gallium phosphide GaP, tin on the phosphorus site (SnP) by HSE06 -> closest tin–gallium distance, charge state +1 2.51 angstrom, off-center displacement of Sn (charge state +1) 0.09 angstrom, closest tin–gallium distance, charge state 0 2.49 angstrom, off-center displacement of Sn (charge state 0) 0.03 angstrom, closest tin–gallium distance, charge state -1 2.49 angstrom, off-center displacement of Sn (charge state -1) 0.02 angstrom